Simulation summary

Task: estimate the r²SCAN result for the indium silver arsenide InAgAs<sub>2</sub> (P2/m) (remark: doubtful).
Answer: average v<sub>F</sub> 6.985 10⁵ m/s

Q: What does GGA-PBEsol give for intermetallic LaAu<sub>2</sub>Ga<sub>2</sub> (I4/mmm) (remark: without LO-TO splitting)?
A: The top zone-centre optical mode is 229 1/cm.